DFT results

| Compound | Symmetry | Method | Elastic stiffness C46 [GPa] |
|---|---|---|---|
| Mg3Ag4Ga2 | C2/m | r²SCAN | 3.5 |